Computed values

| Compound | Space group | Theory | Result |
|---|---|---|---|
| rhombohedral BiI3 | - | r²SCAN+rVV10 | mh* along the heaviest direction 2.15 mₑ; splitting between the top two valence bands at the VBM 0.22 eV; minimum energy separation to the next conduction band for states near the CBM 0.08 eV; minimum VB1–VB2 splitting over states near the VBM 0.00 eV |
| rhombohedral Cu2SrGe | R-3m, No. 166 | PBEsol | ρ 6.01 g/cc; N(EF) 0.32 per eV per atom |
| In2TeSe2 | Cc | HSE06 | calculated bandgap 1.6 eV |
| SmBiV2O8 | I-4m2 | PBEsol | formation energy per atom -2.5 eV atom⁻¹ |
| cubic ScKCs2I6 | Fm-3m, No. 225 | r²SCAN+rVV10 | net spin moment 0.0 μB per atom |
| Cu3TaSe3S | R3m | PBE | electron effective mass 1.20 mₑ |
| cubic Al3Na4Si3O12Cl | P-43n, No. 218 | DD-r²SCANH | calculated bandgap 9.3 eV |
| monoclinic P4O7S | P21/m, No. 11 | r²SCAN+rVV10 | ρ 2.72 g/cc; cohesion energy 4.83 eV atom⁻¹ |